Calculated properties

crystal & space group & system & experimental value & theory & result \\
\hline
ZnPt$_{2}$Si$_{2}$ & C2/m, No. 12 & - & - & PBEsol & lowest zone-center optical phonon frequency (negative if imaginary) 60.51 cm^-1 \\
V$_{3}$Mn & P4/mmm, No. 123 & - & - & r2SCAN & density of states within about 0.2 eV of the Fermi energy 0.779 states/eV per atom; average Fermi velocity 4.645 10⁵ m/s \\
LaRhPb$_{3}$ & I4mm, No. 107 & - & - & HSE06 & lowest zone-center optical phonon frequency (negative if imaginary) 53.01 cm^-1 \\
3R-AgGaO$_{2}$ & - & +4.5% shear strain between [11-20] and [0001] & - & HSE06 & lowest zone-center optical phonon frequency (negative if imaginary) 79.68 cm^-1 \\
baddeleyite-type TaNO & - & +2% biaxial strain in the (001) plane & unstrained TaNO (P21/c): band gap = 2.29 eV & vdW-DF2 & calculated VBM–CBM gap 1.9 eV \\
Al$_{5}$P$_{2}$AsBi$_{2}$ & I$\bar{4}$m2, No. 119 & - & - & GW (G0W0 from r2SCAN) & calculated minimum direct band gap 1.082 eV \\
IrGa$_{2}$ & Immm, No. 71 & on the lattice of IrAl2 & - & r2SCAN & calculated VBM–CBM gap 0.0 eV \\
Mg$_{3}$Cu$_{4}$Al & P4/mmm, No. 123 & - & - & PBEsol & formation energy per atom -0.1 eV atom⁻¹ \\